Simulation summary

PBEsol+SOC gives Yb2MnS4 [Fd-3m] (remark: doubtful; 4f moments left out) an electronic density of states near the Fermi level (within about 0.4 eV) of 0.025 states/eV per atom, a maximum local spin moment of 4.096 μB and a maximum absolute local orbital moment of 0.008 μB. DSH gives a Ni-on-Fe substitution (NiFe) (site 1 of 2) in Fe2K2O5Rb4 [Cm] (site fraction 1/4) a calculated largest Eg near the Fermi energy of 3.039 eV, a calculated E_LUMO − E_HOMO of 3.039 eV, a total magnetic moment per cell of 2 μB and a maximum local spin moment of 3.729 μB. DFT (r2SCAN) gives a Sb-on-W substitution (SbW) in CN3NbW3 [P-6m2] (site fraction 1/9) an a of 5.855 angstrom, a c-axis length of 2.893 angstrom, a doped-site bond distance d_avg, averaged over the 6 nearest neighbours of 2.381 angstrom and a relative change in volume per atom of 3.466 %. DFT (r2SCAN) predicts that Pd substituting for Cu in Y2ScNiCu2Al3 [Amm2] (1 in 8) has a substitution energy of -1.28 eV. hybrid DFT (HSE06) gives CdMg7Rh4 [C2/m] (dopants close together) (remark: doubtful: it includes the strain energy of another functional's geometry) a pair binding energy (negative = bound) of 0.000 eV. DFT (r2SCAN) gives Os2SnW [P4/mmm] an electronic density of states near the Fermi level (within about 0.4 eV) of 0.657 states/eV per atom. MACE-MPA-0+D3(BJ) (machine-learned potential) gives a neutral Ba vacancy (VBa) in Ba2BiO6Sc [R-3] (relative to the pure elements, supercell of 30 atoms) a defect formation energy of 9.07 eV. DFT (r2SCAN) gives AsB2Nb4Sn [P-6m2] a calculated band-gap energy of 0.00 eV.